First-principles data

optB88-vdW//rev-vdW-DF2 predicts that the reaction Ru(Me-amd)2* → Ru(Me-amd)* + Me-amd* on Ru(10-11) (Me-amd: N,N'-dimethylacetamidinate) (remark: the same calculation in rev-vdW-DF2 missed its lab check; a much lower path may exist; DFT didn't follow the whole path) has an activation barrier from the adsorbed reactant of 1.58 eV.
RPBE//rev-vdW-DF2 gives the reaction MoH2Cp2* → MoHCp2* + H* on Mo(110) precovered with 11.4 O per nm² (1.75 nm² cell) (remark: the layer has a lower arrangement that the search missed; the barrier may be far too high, as the path may not begin at the reactant's lowest pose; the layer rearranges into a higher form than its reference, and a lower one may exist; a lower path, on which other bonds change too, may exist; the reactant is unbound in this method, so this means little) an activation barrier from the adsorbed reactant of 2.22 eV.